First-principles data

r2SCAN-D4//ωB97X-D3(BJ) predicts that the gas-phase protolysis NbH3Cp2 + N2H4 → NbH2(NH2NH)Cp2 + H2 (remark: the same calculation in ωB97M-V missed its lab check on transition metals' reaction enthalpies) has a 298 K reaction enthalpy of 20.6 kJ/mol.